DFT results

formula  space group  functional  result
Br4I3Nb3S  P3m1  DD-r²SCANH with spin-orbit coupling  difference between the lowest direct and fundamental band gaps (E_dir − E_g) in DD-r2SCANH 0.00 eV
Mg7NbO16  R3  r2SCAN  largest local moment 0.71 Bohr magnetons; magnetization 0.00 T
Ga7SbSe20  Cm  r2SCAN  electronic contribution to the dielectric constant from r2SCAN 10.03
Cs4Te4Zr  C2/c  r2SCAN  net spin moment 0.00 μB per atom
(001)-oriented STe5Y4 surface  C2/m  r²SCAN+rVV10  E_vac − E_F 5.54 eV
Hf2Rh3In2  R-3m  r2SCAN  net spin moment 0.00 μB per atom
scheelite-type AgO4Tc  -  HSE06  minimum direct CB1–CB2 splitting near the CBM (HSE06, up to 5 eV) 0.29 eV
CaMn2O4  Pbcm  r2SCAN  frequency of the softest optical mode at the Brillouin-zone center 92 1/cm
HoRh2Sn  I4/mmm  r2SCAN  compression modulus 154 GPa
(001)-oriented Ag2CdSnTe4 surface  I-42m  the study of adsorption in HSE06 (starting from r²SCAN's structures)  ΔE_ads(CO) at the HSE06 level -0.04 eV
Cd2Sn2As3P  C2  HSE06+D3  net spin moment 0.00 μB per atom
GaN5O14  I-4  HSE06+D3  calculated E_g 3.84 eV